compound  space group  system  method  remark  result
HfZrO₄  No. 7  yttrium–magnesium defect pair (Y_Hf–Mg_Hf), ferroelectric orthorhombic phase with alternating (001) planes of Hf and Zr, q = -1  r2SCAN meta-GGA  -  net Bader charge of one oxygen atom located 4.1 Å from the centre of the defect -1.35 e
amorphous phase of Hf₂Si₂O₅N₂  -  reaction Si-N + HCl → Si-Cl + H-N of one molecule with one Si-N bond, N bound to 3 Si is displaced from Si with 2 O and 2 N ligands, at a single representative 1.72 Å bond forming Si–N–Si angles of 109° and 128°  r2SCAN+rVV10  barely checked against measurements; a learned potential made the glass; other bonds change too; probably about 0.2 eV too low, to judge by coupled cluster on molecules; the search is unsure in glasses with a metal; includes the molecule's move from another atom, where it may react more easily; the attacked bond doesn't fully break  barrier to reaction from the molecule's energetically most favourable state beside the bond 0.19 eV
clean (111) surface of Cu  -  reaction NH2* → NH* + H* (ligand's decomposition on a metal; following NH3 → NH2* + H), surface supercell of 0.88 nm²  r2SCAN+rVV10  -  zero-point correction to the activation barrier -0.20 eV; change in the calculated reaction energy on including ZPE -0.14 eV
HBr-covered rutile SnO₂(110) (7.0 HBr/nm², initially bare)  -  reaction HBr(g) → HBr(surface, split or whole), cell area 1.29 nm²  RPBE//r2SCAN+rVV10  not checked against measurements; a rebuilt layer, which a real surface needn't reach; sensitive to the slab's thickness  coverage-averaged reaction energy, 0 → this coverage -0.75 eV; mean reaction energy between 4.7 nm⁻² and this coverage 0.07 eV
SiO2 on Si(110)  -  Si atom (bonded to 1 O at 1.62 Å and 3 Si at 2.32 to 2.34 Å; bonded to the added O; 3.2 Å into the Si from the interface) at interstitial O (charge 0; 2.0 Å into the Si from the interface) in a stack  HSE06 ΔSCF  atoms' shifts narrowly missed their lab check; one small model of the interface; the frozen core made Si's shifts 12% too large in test molecules  XPS binding-energy shift of Si 2p from the same atom's defect-free value 0.70 eV
OH-terminated SiO₂(101) (α-cristobalite, single silanols, 4.9 OH nm⁻²)  -  etch step (*O)3SiF + Cl2(g) → (*O)2SiClF + *OCl (Cl2 breaking the Si-O back bond), in-plane cell area of 1.63 nm²  r2SCAN+rVV10  -  shift in the cell's outward dipole moment in the adsorbed-product state, referenced to the surface before the step 0.05 e Å
alpha-Ga2O3  R-3c  Ce on Ga's site  r2SCAN meta-GGA  -  Bader charge of the Ce atom in charge state +1 2.38 e
InGaZnO₄ (amorphous)  -  O atom (bonded to 1 In, 1 Ga and 1 Zn; 3.40 Å from the defect) at an O vacancy with one H 3.5 Å away (charge -1; as H on metal; the missing O was bonded to 3 In and 1 Zn; the metals nearest to the vacant site are Zn at 1.5 Å, Zn at 1.7 Å, Zn at 1.8 Å, Zn at 2.4 Å and Zn at 3.2 Å)  LAK on r2SCAN geometries  such values missed their lab check; a learned potential made the glass; metals trap two of the electrons, and in HSE06 such forms are almost never as stable as charge +1; includes a lasting rearrangement of the glass  C_Q(¹⁷O) 4.28 MHz